## clean TiN(100), intact adsorbed NH2, adsorption density 0.86 nm⁻²
r2SCAN on r2SCAN+rVV10 geometries results
work function with the adsorbate: 2.78 eV

## bare NiAl(110), intact adsorbed NH2, coverage 1.08 per nm²
r2SCAN on r2SCAN+rVV10 geometries results
work function with the adsorbate: 4.36 eV

## clean Cu(111) surface, intact adsorbed aniline, adsorption density 1.14 nm⁻²
r2SCAN on r2SCAN+rVV10 geometries results
work function with the adsorbate: 3.57 eV

## bare Ir(111), intact adsorbed CF3COOH, coverage 0.98 per nm²
r2SCAN on r2SCAN+rVV10 geometries results
work function with the adsorbate: 5.66 eV

## bare Pnma-NiSi(010) (shortest cell edge along b), reacted B2H6 (split into B2H5 (on Ni and Si) and H (on Si)), adsorption density 0.89 nm⁻²
r2SCAN on r2SCAN+rVV10 geometries results
remark: the thin slab distorts; the surface is metastable, as it has a lower form; other products may be lower
work function with the adsorbate: 4.67 eV

## clean W(110) surface, reacted GaEt3 (split into C4H10Ga (on W) and C2H5 (on W)), adsorption density 0.88 nm⁻²
r2SCAN on r2SCAN+rVV10 geometries results
remark: other products may be lower
work function with the adsorbate: 3.95 eV

## clean Ru(0001) surface, intact adsorbed SiMe3Cl, adsorption density 0.99 nm⁻²
r2SCAN on r2SCAN+rVV10 geometries results
remark: at best metastable, as a reacted form is lower
work function with the adsorbate: 3.78 eV

## clean CoSi2(111) surface with Si–Co–Si trilayer termination, reacted O3 (split into 2 × O (on Si) and O (on Co and Si)), adsorption density 0.91 nm⁻²
r2SCAN on r2SCAN+rVV10 geometries results
remark: other products may be lower
work function with the adsorbate: 4.89 eV